DFT results

AlN(0001) slab with three F adatoms per four first-layer Al atoms, O atom (bonded to H and C, and to Al of the surface; donating an H bond to F) of intact adsorbed MeOH, coverage 1.00 per nm²; HSE06 ΔSCF on r²SCAN+rVV10 geometries (remark: not checked against measurements; the slab has an unscreened polarization field; a bond of the surface opens); core-level O 1s binding-energy shift (relative to O bonded to H and C in gaseous MeOH) 1.03 eV
amorphous InGaZnO4 quenched at 3 K/ps, O atom (neighbours Ga at 1.85 Å (which has 5 O), Zn at 2.15 Å (4 O), In at 2.23 Å (6 O), In at 2.25 Å (5 O); 2.44 Å from the defect) at an O vacancy (charge +2; the missing O was bonded to 2 In and 1 Ga; nearest metals Ga at 2.3 Å, In at 2.5 Å, Zn at 2.6 Å, In at 2.9 Å and Zn at 3.2 Å); r²SCAN ΔSCF (remark: not checked against measurements; a learned potential made the glass; includes a lasting rearrangement of the glass; without the cell's charged background, about 0.2 eV higher per unit of positive charge); core-level O 1s binding-energy shift (relative to its element's mean in the defect-free film) 0.35 eV
amorphous Ga-Zn oxide (Ga:Zn = 1:1), O atom (neighbours Ga at 1.83 Å (which has 4 O), Ga at 1.87 Å (4 O), Ga at 2.18 Å (6 O); 2.01 Å from the defect) at an O vacancy (charge +2; the missing O was bonded to 2 Ga and 1 Zn; nearest metals Zn at 1.6 Å, Ga at 2.2 Å, Ga at 2.6 Å, Zn at 3.2 Å and Ga at 3.3 Å); LAK ΔSCF on r²SCAN geometries (remark: not checked against measurements; a learned potential made the glass; includes a lasting rearrangement of the glass; without the cell's charged background, about 0.2 eV higher per unit of positive charge); core-level O 1s binding-energy shift (relative to its element's mean in the defect-free film) 0.41 eV
amorphous In-Zn oxide (In:Zn = 2:1), hydroxyl's O at interstitial H (charge +1); LAK ΔSCF on r²SCAN geometries (remark: a learned potential made the glass; without the cell's charged background, about 0.2 eV higher per unit of positive charge; some sites aren't minima in HSE06; some sites include a lasting rearrangement of the glass); core-level O 1s binding-energy shift (relative to its element's mean in the defect-free film, mean over the 3 sites where it's bonded to 1 In and 1 Zn) 1.56 eV; core-level O 1s binding-energy shift (relative to its element's mean in the defect-free film, mean over the 4 sites where it's bonded to 1 In and 2 Zn) 1.84 eV
SiO2(101) (α-cristobalite, single SiOH: 4.9 nm⁻²), O atom (in FeHO; bonded to H and Fe; accepting an H bond from O) of the adsorbed product of the step O-Fe(C5H5)* + H2O → O-Fe(OH)* + CpH (earlier: FeCp2 binds at O-H and loses Cp as CpH), coverage 0.61 per nm²; r²SCAN ΔSCF on r²SCAN+rVV10 geometries (remark: not checked against measurements; the product may have lower forms); core-level O 1s binding-energy shift (relative to O bonded to 2 H in gaseous H2O) -2.79 eV; initial-state part of the O 1s shift (relative to O bonded to 2 H in gaseous H2O) -0.29 eV; final-state (screening) part of the O 1s shift (relative to O bonded to 2 H in gaseous H2O) -2.50 eV
am-Ga2O3, O atom (of a hydroxyl; neighbours Ga at 1.91 Å (which has 3 O), Ga at 2.00 Å (5 O); H at 0.963 Å; 0.96 Å from the defect) at interstitial H (charge -1; as a hydroxyl; nearest metals Ga at 2.5 Å, Ga at 2.6 Å, Ga at 3.1 Å, Ga at 3.1 Å and Ga at 3.2 Å); HSE06 ΔSCF on r²SCAN geometries (remark: a learned potential made the glass; metals trap two of the electrons; includes a lasting rearrangement of the glass; without the cell's charged background, about 0.2 eV higher per unit of positive charge); core-level O 1s binding-energy shift (relative to its element's mean in the defect-free film) 0.36 eV
amorphous Ga-Zn oxide (Ga:Zn = 1:2), O atom (neighbours Ga at 1.86 Å (which has 4 O), Ga at 1.91 Å (5 O), Zn at 1.94 Å (4 O)), defect-free, quenched sample 6; LAK ΔSCF on r²SCAN geometries (remark: not checked against measurements; a learned potential made the glass); core-level O 1s binding-energy shift (relative to its element's mean in the defect-free film) 0.09 eV
amorphous oxide of In and Zn in the atomic ratio 1:3, O atom (neighbours Zn at 1.95 Å (which has 4 O), Zn at 2.14 Å (5 O), In at 2.24 Å (5 O), In at 2.27 Å (6 O)), defect-free, quenched sample 6; LAK ΔSCF on r²SCAN geometries (remark: not checked against measurements; a learned potential made the glass); core-level O 1s binding-energy shift (relative to its element's mean in the defect-free film) -0.01 eV
SiO2 on (001) silicon under 1.5% in-plane biaxial compression, O atom (bonded to 2 Si at 1.60 to 1.64 Å with an angle of 142°; 2.7 Å from the defect's centre; 1.7 Å into the Si from the interface) at interstitial O (charge 0; 0.1 Å into the Si from the interface) in a stack; PBEsol ΔSCF on HSE06 geometries (remark: atoms' shifts narrowly missed their lab check; one small model of the interface); core-level O 1s binding-energy shift (relative to the same atom without the defect) 0.28 eV; initial-state part of the O 1s shift (relative to the same atom without the defect) 0.13 eV; final-state (screening) part of the O 1s shift (relative to the same atom without the defect) 0.15 eV
bare β-Si3N4(0001), O atom (bonded to C and Si; one of 2 alike) of intact adsorbed Si(OEt)4, coverage 0.67 per nm²; PBEsol ΔSCF on r²SCAN+rVV10 geometries (remark: not checked against measurements; the surface is metastable, as it has a lower form; partly dissociated, with a bond stretched by over 18%); core-level O 1s binding-energy shift (relative to O bonded to C and Si in gaseous Si(OEt)4) 0.23 eV
bare (-111) surface of monoclinic HfO2, O atom (bonded to C, and to Hf of the surface) of intact adsorbed acetone, coverage 0.76 per nm²; PBEsol ΔSCF on r²SCAN+rVV10 geometries (remark: not checked against measurements; a bond of the surface opens); core-level O 1s binding-energy shift (relative to O bonded to C in gaseous acetone) -1.90 eV
hydroxylated m-ZrO2(-111) at a bridging OH coverage of 4.5 nm⁻², O atom (bonded to C) of intact adsorbed CO, coverage 0.75 per nm²; PBEsol ΔSCF on r²SCAN+rVV10 geometries (remark: not checked against measurements; less sure, as electrons probably drifted into a level that the hole pulls down); core-level O 1s binding-energy shift (relative to O bonded to C in gaseous CO) -2.64 eV
Ir(111), with a quarter layer of O in fcc hollows (2×2), O atom (in CO; bonded to C; one of 2 alike) of reacted Cr(CO)6 (split into C4CrO4 (on Ir), CO2 (with O from the slab, with no bond to the surface) and CO (on Ir)), coverage 0.98 per nm²; r²SCAN ΔSCF on r²SCAN+rVV10 geometries (remark: not checked against measurements; other products may be lower); core-level O 1s binding-energy shift (relative to O bonded to C in gaseous Cr(CO)6, after adding the adsorbate-free surface's work function) -2.29 eV; initial-state part of the O 1s shift (relative to O bonded to C in gaseous Cr(CO)6, after adding the adsorbate-free surface's work function) 0.04 eV; final-state (screening) part of the O 1s shift (relative to O bonded to C in gaseous Cr(CO)6, after adding the adsorbate-free surface's work function) -2.33 eV
clean Pd(111), O atom (bonded to C; O-C 1.14 Å; one of 3 alike) of intact adsorbed Mo(CO)6, coverage 0.95 per nm²; PBEsol ΔSCF on r²SCAN+rVV10 geometries (remark: not checked against measurements; at best metastable, as a reacted form is lower; a charge-transfer final state, so the main line may lie higher); core-level O 1s binding-energy shift (relative to O bonded to C in gaseous hexacarbonylmolybdenum, after adding the adsorbate-free surface's work function) -2.01 eV
amorphous In-Ga oxide (In:Ga = 3:1), O atom (neighbours In at 2.07 Å (which has 6 O), In at 2.10 Å (4 O), In at 2.11 Å (5 O); 2.62 Å from the defect) at an O vacancy holding one H (charge -1; as H on metal; the missing O was bonded to 4 In; nearest metals In at 1.7 Å, In at 2.3 Å, In at 2.4 Å, In at 2.7 Å and In at 3.2 Å); HSE06 ΔSCF on r²SCAN geometries (remark: not checked against measurements; a learned potential made the glass; it may ionize in a larger cell; metals trap two of the electrons, and in HSE06 such forms are almost never as stable as charge +1; without the cell's charged background, about 0.2 eV higher per unit of positive charge); core-level O 1s binding-energy shift (relative to its element's mean in the defect-free film) -0.78 eV
amorphous In-Ga oxide (In:Ga = 1:2), O atom (of a hydroxyl; neighbours In at 2.18 Å (which has 5 O), In at 2.21 Å (5 O); H at 0.970 Å; 0.97 Å from the defect) at interstitial H (charge -1; as a hydroxyl; nearest metals Ga at 2.3 Å, In at 2.5 Å, In at 2.5 Å, In at 2.8 Å and Ga at 3.1 Å); LAK ΔSCF on r²SCAN geometries (remark: a learned potential made the glass; metals trap two of the electrons, and in HSE06 such forms are almost never as stable as charge +1; includes a lasting rearrangement of the glass; without the cell's charged background, about 0.2 eV higher per unit of positive charge); core-level O 1s binding-energy shift (relative to its element's mean in the defect-free film) 0.48 eV
amorphous InGaZnO_x (In/Ga/Zn molar ratio 3/1/1), O atom (neighbours Ga at 1.85 Å (which has 4 O), Ga at 1.87 Å (4 O), In at 2.12 Å (5 O); 2.42 Å from the defect) at an O vacancy (charge +2; the missing O was bonded to 2 In and 1 Ga; nearest metals Ga at 2.1 Å, In at 2.2 Å, In at 2.3 Å, In at 3.2 Å and Zn at 3.3 Å); HSE06 ΔSCF on r²SCAN geometries (remark: not checked against measurements; a learned potential made the glass; includes a lasting rearrangement of the glass; without the cell's charged background, about 0.2 eV higher per unit of positive charge); core-level O 1s binding-energy shift (relative to its element's mean in the defect-free film) 0.69 eV
amorphous In-Ga-Zn oxide (In:Ga:Zn = 2:3:1), O atom (neighbours Ga at 1.92 Å (which has 4 O), Ga at 1.93 Å (4 O), Zn at 2.22 Å (4 O), Zn at 2.25 Å (4 O); 1.72 Å from the defect) at an O vacancy (charge +2; the missing O was bonded to 2 Ga and 1 Zn; nearest metals Ga at 2.0 Å, Zn at 2.1 Å, Zn at 2.7 Å, Ga at 3.2 Å and Ga at 3.2 Å); HSE06 ΔSCF on r²SCAN geometries (remark: not checked against measurements; a learned potential made the glass; includes a lasting rearrangement of the glass; without the cell's charged background, about 0.2 eV higher per unit of positive charge); core-level O 1s binding-energy shift (relative to its element's mean in the defect-free film) 1.18 eV
bare (0001)-oriented slab of hexagonal La2O3, surface O atom (bonded to 4 La; 1.1 Å below the adsorbate-free surface's top heavy atom) beside reacted H2S (split into SH (on La) and H (on O)), coverage 0.83 per nm²; PBEsol ΔSCF on r²SCAN+rVV10 geometries (remark: its lab check passed, but had no case like this; the substrate's O line converged slowly; other products may be lower; a little less sure, as it converged slowly); core-level O 1s binding-energy shift (relative to the substrate's own line) -0.22 eV
(1-100) GaN capped with SiO2, O atom (bonded to 1 H at 0.97 Å, 1 Si at 1.71 Å and 1 Ga at 2.00 Å; 1.7 Å from the defect's centre; 0.9 Å into the amorphous SiO2 from the interface) at a Ga dangling bond (backed by three N) with added H (charge +2; 0.3 Å into the amorphous SiO2 from the interface) in a stack; r²SCAN ΔSCF on HSE06 geometries (remark: atoms' shifts narrowly missed their lab check; one small model of the interface; the passivant doesn't stay bonded at the defect; a bond of the stack has broken; the defect has rebonded away from its first site); core-level O 1s binding-energy shift (relative to the mean line inside the amorphous SiO2 without the defect) 3.07 eV
HfO2/SiO2 on (001) Si0.75Ge0.25 coherently strained to silicon, O atom (bonded to 2 Si at 1.63 to 1.65 Å with an angle of 137°; 2.5 Å from the defect's centre; at the Si0.75Ge0.25/SiO2 interface at the channel's lower face) at interstitial H (charge -1; 1.3 Å into the amorphous SiO2 from the Si0.75Ge0.25/SiO2 interface at the channel's lower face) in a stack; HSE06 ΔSCF (remark: atoms' shifts narrowly missed their lab check; one small model of the interface; the alloy is an ordered stand-in); core-level O 1s binding-energy shift (relative to the mean line inside the amorphous SiO2 on the channel's upper face without the defect) -1.64 eV
amorphous Al2O3/amorphous InGa3Zn2O8 heterostructure, O atom (bonded to 2 Al at 1.78 to 1.89 Å and 1 Ga at 1.90 Å; 1.4 Å into the amorphous Al2O3 from the interface) in a stack; r²SCAN ΔSCF on HSE06 geometries (remark: atoms' shifts narrowly missed their lab check; one small model of the interface); core-level O 1s binding-energy shift (relative to the mean line inside the amorphous Al2O3) 0.40 eV
bromellite (BeO), V_Be-B_Be associate, charge -1, atom: O with 3 Be at 1.53 to 1.55 Å, 1.8 Å from the defect; PBEsol ΔSCF on r²SCAN geometries (remark: such values missed their lab check); core-level O 1s binding-energy shift (relative to the perfect crystal) -2.15 eV
amorphous Hf0.5Zr0.5O2/amorphous SiO2 heterostructure, O atom (bonded to 1 Zr at 2.05 Å and 2 Hf at 2.11 to 2.13 Å; 5.1 Å from the defect's centre; 2.8 Å into the amorphous Hf0.5Zr0.5O2 from the interface) at an O vacancy (charge 0; 5.6 Å into the amorphous Hf0.5Zr0.5O2 from the interface) in a stack; r²SCAN ΔSCF on HSE06 geometries (remark: atoms' shifts narrowly missed their lab check; one small model of the interface; includes a wider rearrangement of the stack); core-level O 1s binding-energy shift (relative to the mean line inside the amorphous Hf0.5Zr0.5O2 without the defect) -0.02 eV